First-principles data

GGA-PBEsol predicts that the (11$\bar{2}$0) face of NiCoRu$_{2}$ (R$\bar{3}$m, rhombohedral) (5.2 Å thick film) has a D(E) averaged from about 0.2 eV below to about 0.2 eV above E$_{F}$ of 1.597 states/eV per atom, a spin polarization near E$_{F}$ of 0.82 % and a largest atomic spin magnetic moment of 1.585 μB.
HSE gives the (100) face of AlGa$_{2}$Fe$_{6}$ (C2/m, monoclinic) (7.9 Å thick film) (remark: doubtful: it includes the strain energy of another functional's geometry) a γ$_{surf}$ of 1.6 J m⁻².
PET-OMAD-S+D3(BJ) (machine-learned potential) gives ordered W$_{0.4}$Mo$_{0.6}$Se$_{2}$ (Cm, monoclinic) a volume per atom of 19 Å^3/atom.
DFT-LDA predicts that the (110) face of InZnY$_{2}$ (Fm$\bar{3}$m, cubic) (12.8 Å thick film) has a vacuum work function of 3.9 eV.
DFT-LDA predicts that the (11$\bar{2}$0) face of Sn$_{2}$SrTe$_{3}$ (P$\bar{3}$m1, trigonal) (11.3 Å thick film) has an E$_{vac}$ − E$_{CBM}$ of 3.9 eV.
HSE predicts that a neutral I-on-In antisite (I$_{\mathrm{In}}$) in InNaK$_{2}$I$_{4}$ (P2/m, monoclinic) (32-atom supercell) has a calculated maximum bandgap in the neighbourhood of the Fermi energy of 1.920 eV and a calculated energy of the lowest unoccupied state relative to the highest occupied state of 1.698 eV.
r²SCAN predicts that the (110) face of AgPd$_{2}$V (P4/mmm, tetragonal) (5.9 Å thick film) has a γ$_{surf}$ of 1.7 J m⁻².
MACE-MPA-0 (machine-learned potential) gives a neutral O vacancy (V$_{\mathrm{O}}$) (site 2 of 8) in ordered Mg$_{0.875}$Zn$_{0.125}$O (Cm, monoclinic) (32-atom supercell, referenced to the pure elements) a formation enthalpy of 5.9 eV.
HSE predicts that a Pb-on-Bi substitution (Pb$_{\mathrm{Bi}}$) in Bi$_{4}$SnSc$_{5}$ (I4/m, tetragonal) (1-in-12 replacement) has a substitution energy of 1.2 eV.
HSE predicts that the (11$\bar{2}$0) face of Ba$_{2}$NH (P$\bar{3}$m1, trigonal) (3.9 Å thick film) has a calculated band gap of 1.2 eV.
GGA-PBEsol gives Al$_{2}$Ag$_{3}$Sr (P6/mmm, hexagonal) a D(E) averaged from about 0.4 eV below to about 0.4 eV above E$_{F}$ of 0.466 states/eV per atom, a Voigt–Reuss–Hill shear modulus of 30.68 GPa, a Hill-averaged Young's modulus of 81.23 GPa, an elastic constant C$_{11}$ of 103.2 GPa, an elastic constant C$_{12}$ of 57.99 GPa and an elastic constant C$_{13}$ of 59.89 GPa.
WC gives the (100) face of Al$_{4}$InPSb$_{4}$ (I$\bar{4}$, tetragonal) (9.6 Å thick film) an IP of 4.8 eV.
GGA-PBEsol gives an Ag-on-Ni substitution (Ag$_{\mathrm{Ni}}$) in α-NiK$_{3}$O$_{2}$ (1-in-4 replacement) a largest atomic spin magnetic moment of 0.769 μB.
GGA-PBEsol gives Hg$_{3}$CdSSe$_{3}$ (Amm2, orthorhombic) a calculated band gap of 0.0 eV.
r²SCAN+D3(BJ) predicts that a neutral Al vacancy (V$_{\mathrm{Al}}$) (site 1 of 4) in Al$_{2}$InP$_{3}$ (P3m1, trigonal) (48-atom supercell) (remark: doubtful: the moment doesn't fit the electron count, so bands are partly filled on this k-mesh) has a total spin moment per cell of 1.667 μB and a largest atomic spin magnetic moment of 0.357 μB.
GGA-PBEsol gives V4ZnC2S (P-6m2) a D(E) averaged from about 0.4 eV below to about 0.4 eV above E$_{F}$ of 0.607 states/eV per atom.
r²SCAN predicts that a neutral interstitial B atom (B$_{\mathrm{i}}$) in InZr$_{3}$C (Pm$\bar{3}$m, cubic) (40-atom supercell, referenced to the pure elements) has a formation enthalpy of 0.2 eV.
r²SCAN gives Sb substituting for Mo (11-fold site) in Mo3Al8 (C2/m) (1 in 9) a D(E) averaged from about 0.4 eV below to about 0.4 eV above E$_{F}$ of 0.277 states/eV per atom.
r²SCAN+D3(BJ) predicts that Cd substituting for Rh in VRh (P4/mmm) (1 in 16) has a D(E) averaged from about 0.4 eV below to about 0.4 eV above E$_{F}$ of 0.928 states/eV per atom.
r²SCAN+SOC predicts that CeC$_{3}$O$_{6}$H$_{3}$ (R3m, rhombohedral) has a D(E) averaged from about 0.4 eV below to about 0.4 eV above E$_{F}$ of 0.224 states/eV per atom, a largest atomic spin magnetic moment of 0.953 μB and a largest single-atom μ$_{orb}$ (magnitude) of 0.268 μB.
GGA-PBEsol predicts that a neutral Al vacancy (V$_{\mathrm{Al}}$) (next to 9 Al, 2 La and 1 Pd) in Al$_{11}$PdLa (P$\bar{1}$, triclinic) (26-atom supercell, referenced to the pure elements) has a formation enthalpy of 0.6 eV.
MS-PBEl predicts that a 2D form of Ni$_{3}$IrSe$_{8}$ (P$\bar{3}$m1, trigonal) (1 monolayer) has a D(E) averaged from about 0.2 eV below to about 0.2 eV above E$_{F}$ of 0.512 states/eV per atom.
r²SCAN gives the (010) face of CdAuKS$_{2}$ (P2/c, monoclinic) (21.4 Å thick film) a calculated band gap of 2.4 eV.
GGA-PBEsol gives trirutile WCr$_{2}$O$_{6}$ (remark: not the ground state) a calculated band gap of 0.0 eV.